First-principles data

B4C (space group Cm, No. 8), ion: Li, by: interstitial, directions: 1 by a learned potential (on structures that it relaxed and DFT didn't) → migration barrier for interstitial Li along the easiest path, by a learned potential 1.30 eV